| crystal | symmetry | system | theory | remark | result | expt. |
|---|---|---|---|---|---|---|
| MnCoZn₄ | Immm | - | MACE-MPA-0 (machine-learned potential) | - | shear modulus (Hill average) 52.23 GPa; Young's modulus (Hill average) 135.4 GPa; Poisson's ratio (Hill average) 0.297; longitudinal speed of sound in a polycrystal 4.842 km/s; transverse speed of sound in a polycrystal 2.604 km/s; elastic Debye temperature 363.6 K | - |
| Cu₄SnPbS₄Se₂ | Cm | - | PET-MAD-S 1.6 (machine-learned potential) | - | shear modulus (Hill average) 18.99 GPa; Young's modulus (Hill average) 51.83 GPa; Poisson's ratio (Hill average) 0.365; longitudinal speed of sound in a polycrystal 4.006 km/s; transverse speed of sound in a polycrystal 1.848 km/s; elastic Debye temperature 222.7 K | - |
| Ag6AlIn3 | Cm | - | PET-OMAD-S (machine-learned potential) | - | shear modulus (Hill average) 14.84 GPa; Young's modulus (Hill average) 42.02 GPa; Poisson's ratio (Hill average) 0.416; longitudinal speed of sound in a polycrystal 3.346 km/s; transverse speed of sound in a polycrystal 1.271 km/s; elastic Debye temperature 162.6 K | - |
| Ga₇P₅Sb₂ | R3m | - | GFN1-xTB (tight binding) | - | shear modulus (Hill average) 23.22 GPa; Young's modulus (Hill average) 62.22 GPa; elastic constant C11 94.95 GPa; elastic constant C12 58.89 GPa; elastic constant C13 36.57 GPa; elastic constant C33 128.1 GPa | - |
| TiOF2 | P4/mmm | - | LDA | - | shear modulus (Hill average) 75.71 GPa; Young's modulus (Hill average) 195.0 GPa; elastic constant C11 340.8 GPa; elastic constant C12 21.75 GPa; elastic constant C13 31.79 GPa | - |
| Zr2Sn | I4/mmm | - | PET-MAD-S 1.6 (machine-learned potential) | - | shear modulus (Hill average) 48.22 GPa; Young's modulus (Hill average) 123.7 GPa; energy relative to the I4/mcm structure -64.98 meV/atom; Poisson's ratio (Hill average) 0.282; longitudinal speed of sound in a polycrystal 4.696 km/s; transverse speed of sound in a polycrystal 2.586 km/s | - |
| Al₂BP₂As | I-4m2 | - | r²SCAN | - | shear modulus (Hill average) 61.29 GPa; Young's modulus (Hill average) 152.7 GPa; elastic constant C11 186.6 GPa; elastic constant C12 33.66 GPa; elastic constant C13 67.60 GPa | - |
| MgPb₄Se₅ | R-3m | - | MACE-MPA-0 (machine-learned potential) | - | shear modulus (Hill average) 21.59 GPa; Young's modulus (Hill average) 56.15 GPa; elastic constant C11 69.71 GPa; elastic constant C12 31.48 GPa; elastic constant C13 36.90 GPa; elastic constant C33 72.57 GPa | - |
| K₃Na₂AuO₂Te | P-4m2 | - | SevenNet-0 (machine-learned potential) | - | shear modulus (Hill average) 11.59 GPa; Young's modulus (Hill average) 29.94 GPa; elastic constant C11 40.03 GPa; elastic constant C12 14.13 GPa; elastic constant C13 10.93 GPa; elastic constant C33 68.02 GPa | - |
| Fe₂CoPd | P-6m2 | - | MACE-MPA-0 (machine-learned potential) | - | shear modulus (Hill average) 42.53 GPa; Young's modulus (Hill average) 116.8 GPa; elastic constant C11 228.2 GPa; elastic constant C12 149.3 GPa; elastic constant C13 89.77 GPa; elastic constant C33 268.5 GPa | - |
| LiCu₃ | Pm-3m | - | r²SCAN | - | shear modulus (Hill average) 42.21 GPa; Young's modulus (Hill average) 112.0 GPa; elastic constant C11 135.1 GPa; elastic constant C12 94.64 GPa; elastic constant C44 68.69 GPa; Poisson's ratio (Hill average) 0.327 | - |
| In₃P₂As | Immm | - | GFN1-xTB (tight binding) | - | shear modulus (Hill average) 44.61 GPa; Young's modulus (Hill average) 116.1 GPa; Poisson's ratio (Hill average) 0.301; longitudinal speed of sound in a polycrystal 4.817 km/s; transverse speed of sound in a polycrystal 2.570 km/s; elastic Debye temperature 316.4 K | - |
| Hf₂MnOs₃ | R-3m | - | PET-OMat-S (machine-learned potential) | - | shear modulus (Hill average) 66.67 GPa; Young's modulus (Hill average) 181.8 GPa; elastic constant C11 339.6 GPa; elastic constant C12 220.6 GPa; elastic constant C13 146.7 GPa; elastic constant C33 308.6 GPa | - |
| YHfGe | P4/nmm | on the lattice of YTiGe | MACE-MPA-0 (machine-learned potential) | - | shear modulus (Hill average) 54.92 GPa; Young's modulus (Hill average) 143.3 GPa; elastic constant C11 172.5 GPa; elastic constant C12 111.2 GPa; elastic constant C13 75.98 GPa; elastic constant C33 227.7 GPa | - |
| V₂WFe | Fm-3m | - | MACE-MPA-0 (machine-learned potential) | - | shear modulus (Hill average) 85.58 GPa; Young's modulus (Hill average) 232.0 GPa; elastic constant C11 391.4 GPa; elastic constant C12 205.8 GPa; elastic constant C44 81.09 GPa; Poisson's ratio (Hill average) 0.355 | - |
| Ba₅Pt₂Sn | I4/mcm | - | PBEsol | - | shear modulus (Hill average) 11.93 GPa; Young's modulus (Hill average) 31.53 GPa; elastic constant C11 43.82 GPa; elastic constant C12 30.31 GPa; elastic constant C13 20.56 GPa; elastic constant C33 38.36 GPa | - |
| HfTaGe | I4/mmm | - | PET-OMat-S (machine-learned potential) | - | shear modulus (Hill average) 72.70 GPa; Young's modulus (Hill average) 189.0 GPa; elastic constant C11 218.6 GPa; elastic constant C12 169.2 GPa; elastic constant C13 80.37 GPa; elastic constant C33 321.6 GPa | - |
| MoRh₂Al₃ | P4/mmm | - | PET-OMat-S (machine-learned potential) | - | shear modulus (Hill average) 75.09 GPa; Young's modulus (Hill average) 197.7 GPa; elastic constant C11 250.0 GPa; elastic constant C12 164.2 GPa; elastic constant C13 135.9 GPa; elastic constant C33 246.4 GPa | - |
| Au5NiAs | P4/mmm | - | LDA | doubtful | shear modulus (Hill average) 25.32 GPa; Young's modulus (Hill average) 71.72 GPa; Poisson's ratio (Hill average) 0.416; longitudinal speed of sound in a polycrystal 3.378 km/s; transverse speed of sound in a polycrystal 1.279 km/s; elastic Debye temperature 167.6 K | - |
| TaW3Si8 | C2/m | - | PET-OMAD-S (machine-learned potential) | - | shear modulus (Hill average) 157.1 GPa; Young's modulus (Hill average) 375.3 GPa; Poisson's ratio (Hill average) 0.195; longitudinal speed of sound in a polycrystal 6.525 km/s; transverse speed of sound in a polycrystal 4.019 km/s; elastic Debye temperature 552.8 K | - |
| Pd₈Tl | I4/mmm | - | GFN1-xTB (tight binding) | - | shear modulus (Hill average) 21.53 GPa; Young's modulus (Hill average) 60.99 GPa; elastic constant C11 157.4 GPa; elastic constant C12 95.27 GPa; elastic constant C13 112.5 GPa; elastic constant C33 138.4 GPa | - |
| InNiF₃ | Pm-3m | - | PET-OMat-S (machine-learned potential) | - | shear modulus (Hill average) 34.16 GPa; Young's modulus (Hill average) 89.57 GPa; highest zone-centre vibration of the computed cell 464.8 cm⁻¹; Poisson's ratio (Hill average) 0.311; longitudinal speed of sound in a polycrystal 4.800 km/s; transverse speed of sound in a polycrystal 2.514 km/s | - |
| TaMnCoAl | F-43m | - | PBEsol | - | shear modulus (Hill average) 131.3 GPa; Young's modulus (Hill average) 330.6 GPa; elastic constant C11 405.5 GPa; elastic constant C12 140.4 GPa; elastic constant C44 130.5 GPa; Poisson's ratio (Hill average) 0.259 | - |
| ZrPdNiAl | P-6m2 | - | PET-OMat-S (machine-learned potential) | - | shear modulus (Hill average) 54.50 GPa; Young's modulus (Hill average) 145.4 GPa; elastic constant C11 223.4 GPa; elastic constant C12 119.3 GPa; elastic constant C13 96.67 GPa; elastic constant C33 243.6 GPa | - |
| LaTlSeTe | P-6m2 | on the lattice of YTlSeTe | PBEsol | - | shear modulus (Hill average) 22.05 GPa; Young's modulus (Hill average) 58.09 GPa; elastic constant C11 69.92 GPa; elastic constant C12 38.62 GPa; elastic constant C13 43.96 GPa | - |
| In₄Te₂SeS | R3m | - | rVV10 | - | shear modulus (Hill average) 13.27 GPa; Young's modulus (Hill average) 34.30 GPa; elastic constant C11 54.99 GPa; elastic constant C12 19.32 GPa; elastic constant C13 17.19 GPa; elastic constant C33 36.04 GPa | - |
| FeCo₄Sn | C2/m | - | MACE-MPA-0 (machine-learned potential) | - | shear modulus (Hill average) 46.51 GPa; Young's modulus (Hill average) 126.8 GPa; Poisson's ratio (Hill average) 0.363; longitudinal speed of sound in a polycrystal 4.910 km/s; transverse speed of sound in a polycrystal 2.276 km/s; elastic Debye temperature 327.6 K | - |
| beta-diiron trioxide | - | - | MACE-MPA-0 (machine-learned potential) | - | shear modulus (Hill average) 65.74 GPa; Young's modulus (Hill average) 174.1 GPa; elastic constant C11 267.6 GPa; elastic constant C12 113.4 GPa; elastic constant C44 59.08 GPa; Poisson's ratio (Hill average) 0.324 | Fe2O3 (hematite, R-3c): shear modulus = 91 GPa (298 K), Young's modulus = 200 GPa (approximate), Poisson's ratio = 0.28 (isotropic polycrystalline average) |
| Cs2TeCl4I2 | I4/m | - | vdW-DF3-opt1 | - | shear modulus (Hill average) 6.99 GPa; Young's modulus (Hill average) 18.35 GPa; elastic constant C11 25.13 GPa; elastic constant C12 10.40 GPa; elastic constant C13 14.34 GPa | - |
| In₃GaTa₄O₁₆ | C2 | - | PET-OMat-S (machine-learned potential) | - | shear modulus (Hill average) 67.94 GPa; Young's modulus (Hill average) 179.9 GPa; Poisson's ratio (Hill average) 0.324; longitudinal speed of sound in a polycrystal 5.732 km/s; transverse speed of sound in a polycrystal 2.924 km/s; elastic Debye temperature 424.4 K | - |
| FeCoPt₂Ni₄ | P-4m2 | - | PET-OMat-S (machine-learned potential) | - | shear modulus (Hill average) 92.91 GPa; Young's modulus (Hill average) 219.3 GPa; elastic constant C11 185.8 GPa; elastic constant C12 73.09 GPa; elastic constant C13 75.00 GPa; elastic constant C33 213.1 GPa | - |
| MgNiC2O6 | R-3 | - | r²SCAN | - | shear modulus (Hill average) 75.85 GPa; Young's modulus (Hill average) 191.2 GPa; elastic constant C11 294.1 GPa; elastic constant C12 92.60 GPa; elastic constant C13 75.03 GPa; elastic constant C33 170.8 GPa | - |